rev-vdW-DF2 gives the reaction TiCpCl2* → TiCpCl* + Cl* on Si-terminated C49-TiSi2(021) (axes a < c < b) (remark: a much lower path may exist) a stretched Ti-Cl bond length in the TS geometry (bond breaking) of 3.03 Å, a magnitude of the imaginary vibrational wavenumber at the saddle point, slab kept rigid of 55 cm^-1, a net Bader charge of the adsorbate at the transition state of -0.49 e and a zero-point energy contribution to the forward activation barrier of -0.02 eV. rev-vdW-DF2 gives Al(N(CH<sub>3</sub>)<sub>2</sub>)3* + Ti(CH<sub>3</sub>)Cl<sub>3</sub>* → Al(N(CH<sub>3</sub>)<sub>2</sub>)3Cl* + Ti(CH<sub>3</sub>)Cl<sub>2</sub>* on the Al-terminated γ-TiAl(110) surface a stretched Ti-Cl bond length in the TS geometry (bond breaking) of 2.93 Å, a d(Al–Cl) at the transition state for the incipient bond of 2.76 Å, a magnitude of the imaginary vibrational wavenumber at the saddle point, slab kept rigid of 127 cm^-1, a net Bader charge of the adsorbate at the transition state of -2.23 e and a zero-point energy contribution to the forward activation barrier of 0.00 eV. rev-vdW-DF2 gives Ti(HCl)(NH<sub>2</sub>)* → Ti(NH<sub>2</sub>)* + HCl* on N/Ti-terminated TiN(100) (remark: freeing the products takes more than this barrier; a reactant or product has no intact minimum) a stretched Ti-Cl bond length in the TS geometry (bond breaking) of 3.60 Å, a magnitude of the imaginary vibrational wavenumber at the saddle point, slab kept rigid of 43 cm^-1, a net Bader charge of the adsorbate at the transition state of 0.22 e and a zero-point energy contribution to the forward activation barrier of 0.08 eV. rev-vdW-DF2 gives the reaction of Al(N(CH<sub>3</sub>)<sub>2</sub>)2* with TiCl<sub>4</sub>* to form Al(N(CH<sub>3</sub>)<sub>2</sub>)2Cl* and TiCl<sub>3</sub>* on Al-terminated Al<sub>3</sub>Ti(110) a stretched Ti-Cl bond length in the TS geometry (bond breaking) of 2.57 Å, a d(Al–Cl) at the transition state for the incipient bond of 2.87 Å, a magnitude of the imaginary vibrational wavenumber at the saddle point, slab kept rigid of 83 cm^-1 and a zero-point energy contribution to the forward activation barrier of 0.00 eV.